Simulation summary

Mn5Sr4BaO15 in R-3m / PBE+U / a 5.522 Å / c lattice constant 33.77 Å
Co4MnB2Si in I4/mcm / GGA-PBE / a 5.570 Å / c lattice constant 10.01 Å
TiHfO4 in I-4m2, biaxially strained by +2% in the (001) plane / GGA-PBEsol / a 3.956 Å / c lattice constant 9.774 Å / density 6.305 g cm⁻³ / average nearest-neighbour interatomic distance 1.985 Å / shortest bond length from O to its first coordination sphere 1.954 Å / first-shell O bond distance (max.) 2.110 Å; vs experimental value: unstrained TiHfO4 (Pbcn): density = 7.21 g/cm³
GaIn3N4 in Pm, under uniaxial strain of +1% in the [010] direction / r²SCAN / a 5.579 Å / b-axis length 3.481 Å / c lattice constant 5.981 Å / density 6.722 g cm⁻³ / average nearest-neighbour interatomic distance 2.054 Å / shortest bond length from Ga to its first coordination sphere 1.947 Å
WMoN2 in Cc, -1% biaxial strain in the (001) plane / r²SCAN / a 5.682 Å / b-axis length 9.939 Å / c lattice constant 5.699 Å / density 12.70 g cm⁻³ / average nearest-neighbour interatomic distance 2.152 Å / shortest bond length from N to its first coordination sphere 2.137 Å
PtHfSe4 in P2/m, under uniaxial strain of +1.5% in the [001] direction / PBE+D3(BJ) / a 5.847 Å / b-axis length 3.734 Å / c lattice constant 6.202 Å / density 8.458 g cm⁻³ / average nearest-neighbour interatomic distance 2.577 Å / shortest bond length from Pt to its first coordination sphere 2.544 Å
Ti2WHfO8 in Cm, under uniaxial strain of +1.5% in the [010] direction / r²SCAN / a 12.16 Å / b-axis length 3.992 Å / c lattice constant 6.627 Å / density 6.297 g cm⁻³ / average nearest-neighbour interatomic distance 1.906 Å / shortest bond length from O to its first coordination sphere 1.754 Å
NiCoSi4 in P4/mmm / GGA-PBE / a 3.805 Å / c lattice constant 5.385 Å / density 4.897 g cm⁻³ / average nearest-neighbour interatomic distance 2.322 Å / shortest bond length from Si to its first coordination sphere 2.318 Å / first-shell Si bond distance (max.) 2.739 Å
Ta2O5 in Pmmn, biaxially strained by +1% in the (001) plane / GGA-PBE / a 3.908 Å / b-axis length 13.26 Å / c lattice constant 3.887 Å / density 7.287 g cm⁻³ / average nearest-neighbour interatomic distance 1.959 Å / shortest bond length from Ta to its first coordination sphere 1.930 Å; vs experimental value: unstrained Ta2O5 (orthorhombic): density = 8 g/cm³
NbTaO5 in C2/m / GGA-PBE / a 7.724 Å / b-axis length 7.770 Å / c lattice constant 6.847 Å / density 5.953 g cm⁻³ / average nearest-neighbour interatomic distance 1.941 Å / angle between the a and c axes of the conventional cell 106.1 degrees
4H-SiC, biaxially strained by -4.5% in the (0001) plane / GGA-PBEsol / a 2.941 Å / c lattice constant 10.19 Å / density 3.490 g cm⁻³ / average nearest-neighbour interatomic distance 1.826 Å / shortest bond length from Si to its first coordination sphere 1.825 Å / first-shell Si bond distance (max.) 1.878 Å; vs experimental value: unstrained SiC (4H, P63mc): a = 3.073, c = 10.053 Å (300 K, X-ray diffraction), density = 3.22 g/cm³ (298 K, from lattice parameters)
Ir2RhAl3 in P4/mmm / GGA-PBE / a 3.010 Å / c lattice constant 9.035 Å / density 11.52 g cm⁻³ / average nearest-neighbour interatomic distance 2.602 Å
MoTiN2 in P-6m2, under 9 GPa pressure / GGA-PBE / a 2.841 Å / c lattice constant 5.536 Å / density 7.376 g cm⁻³ / average nearest-neighbour interatomic distance 2.138 Å / shortest bond length from Mo to its first coordination sphere 2.131 Å / first-shell Mo bond distance (max.) 2.131 Å
Zn5CdMg2S8 in R3m / GGA-PBE / a 3.932 Å / c lattice constant 77.41 Å / density 3.578 g cm⁻³ / average nearest-neighbour interatomic distance 2.384 Å
Pt4SSe5Te2 in P3m1 / PBE+D3(BJ) / a 3.826 Å / c lattice constant 19.25 Å / density 9.948 g cm⁻³ / average nearest-neighbour interatomic distance 2.551 Å
Ca3CTe in Pm-3m / GGA-PBEsol / a 4.959 Å / density 3.538 g cm⁻³ / average nearest-neighbour interatomic distance 2.685 Å